α-quartz silica, hafnium–lithium defect pair (Hf(Si)–Li(i)), charge +1, atom: Hf with 4 O at 1.90 to 1.97 Å, part of the defect | PBEsol ΔSCF on r2SCAN geometries (remark: such values missed their lab check, which had only other elements; the frozen core may make Hf's shifts 10 to 20% too large) | core-level Hf 4f binding-energy shift (relative to Hf on Si's site at charge 0) 1.26 eV
indium gallium oxide (amorphous, 1 In per 2 Ga), Ga atom (bonded to 4 O; 3.42 Å from the defect) at interstitial H (charge -1; as H on metal; nearest metals In at 1.8 Å, In at 1.9 Å, Ga at 2.6 Å, Ga at 3.0 Å and Ga at 3.1 Å) | r²SCAN (remark: not checked against measurements; a learned potential made the glass; usually not the lowest form at this charge; includes a lasting rearrangement of the glass; without the cell's charged background, about 0.2 eV higher per unit of positive charge; with the core hole its sign may differ) | initial-state Ga 1s binding-energy shift (relative to its element's mean in the defect-free film) -0.25 eV | initial-state Ga 1s binding-energy shift (relative to the same atom without the defect) -0.15 eV
amorphous Ga-Zn oxide (Ga:Zn = 1:2), O atom (of a hydroxyl; neighbours Ga at 1.91 Å (which has 4 O), Zn at 2.06 Å (4 O), Zn at 2.15 Å (4 O); H at 0.980 Å; 0.98 Å from the defect) at interstitial H (charge -1; as a hydroxyl; nearest metals Ga at 2.4 Å, Zn at 2.4 Å, Zn at 2.5 Å, Zn at 2.6 Å and Zn at 2.7 Å) | r²SCAN (remark: such values missed their lab check; a learned potential made the glass; metals trap two of the electrons, and in HSE06 such forms are almost never as stable as charge +1) | quadrupole coupling C_Q of ¹⁷O -5.43 MHz | field-gradient asymmetry η 0.84
non-crystalline In–Ga–Zn oxide with [In]:[Ga]:[Zn] = 3:2:1, O atom (neighbours Ga at 1.82 Å (which has 4 O), In at 2.08 Å (6 O), In at 2.14 Å (6 O)), defect-free quenched configuration #1, spectral broadening 1 eV, measured ZnO peak used as the energy calibration standard | r2SCAN with a full core hole (remark: such values missed their lab check; a learned potential made the glass) | onset of the O K-edge absorption (where the cross-section reaches 0.25 Mb) 531.82 eV | centroid of the O K-edge absorption (over 528 to 548 eV) 538.50 eV | peak energy of the O K-edge absorption (1st of 4 peaks) 534.3 eV | peak energy of the O K-edge absorption (2nd of 4 peaks) 536.1 eV | peak energy of the O K-edge absorption (3rd of 4 peaks) 539.3 eV | peak energy of the O K-edge absorption (4th of 4 peaks) 546.6 eV